With r2SCAN+rVV10, we obtain for Sn4KTe5 (C2/m, no. 12) a density of 5.86 g/cm^3, a signed distance to the hull of all other phases (positive above) of 25 meV/atom, a crystal binding energy relative to isolated atoms of 3.16 eV atom⁻¹ and a density of states at the Fermi level of 0.44 per eV per atom.